Compound & Symmetry & Functional & Heat of formation [eV per atom] & observed \\
\hline
trigonal Ba1 Ca1 O12 Sn2 Te2 & P$\bar{3}$, #147 & DFT-r2SCAN & -2.0 & - \\
rhombohedral C3 Ti1 W2 & R$\bar{3}$m, #166 & DFT-r2SCAN & -0.4 & - \\
monoclinic As3 Ga1 Mg1 Si1 & Cc, #9 & r²SCAN+rVV10 & -0.4 & - \\
triclinic Ba1 Ca1 S4 Se1 Sn1 Sr2 & P1, #1 & r²SCAN+rVV10 & -2.0 & - \\
tetragonal In1 Na1 Te2 & I$\bar{4}$2d, #122 & DFT-r2SCAN & -0.8 & - \\
orthorhombic Cs2 Cu2 Mo3 O12 & P2$_1$2$_1$2$_1$, #19 & r²SCAN+U & -1.8 & - \\
Cu7Ge & Pmn21 & DFT-r2SCAN & 0.0 & - \\
LaCI & C2/m & DFT-r2SCAN & -1.1 & - \\
CrB2 & P63/mmc & DFT-r2SCAN & -0.2 & CrB2 (C32, hexagonal, P6/mmm): formation enthalpy -31 kcal/mol \\
orthorhombic Al5 Cu1 Ti2 & Pmmm, #47 & DFT-PBEsol & -0.4 & - \\
tetragonal Al4 Cu4 P12 Se4 Si7 & P$\bar{4}$, #81 & DFT-HSE06 & -0.5 & - \\
orthorhombic Mn1 O5 Pb1 Ta1 & Pbam, #55 & DFT-r2SCAN & -2.3 & - \\
trigonal B39 Ga4 N32 & P$\bar{3}$m1, #164 & DFT-r2SCAN & -1.1 & - \\
filled skutterudite BaRu$_4$P$_{12}$ & - & DFT-r2SCAN & -0.7 & - \\
orthorhombic Ba1 Ge1 Hg1 S4 & Ama2, #40 & r²SCAN+rVV10 & -1.0 & - \\
SrOs2Be2 & I4/mmm & DFT-r2SCAN & 0.2 & - \\
tetragonal Bi1 Sc1 Te1 & P4/nmm, #129 & r²SCAN+rVV10 & -0.9 & - \\
rhombohedral Br1 Ga1 I1 Mg1 Te1 & R3m, #160 & r²SCAN+rVV10 & -1.0 & - \\
monoclinic Co1 Lu2 Mn1 O6 & P2$_1$/c, #14 & r²SCAN+U & -2.8 & - \\
cubic Ge1 Hg1 Sr2 & Fm$\bar{3}$m, #225 & DFT-r2SCAN & -0.7 & - \\
V6O7 & Fm-3m & DFT-r2SCAN & -2.4 & - \\
RbNaMo2O4 & R-3m & r²SCAN+U & -1.9 & - \\
monoclinic Rb12 Se19 Th6 & Cm, #8 & r²SCAN+rVV10 & -1.8 & - \\
Ba4AgHgSiSb & P4/mmm & r²SCAN+rVV10 & -0.7 & - \\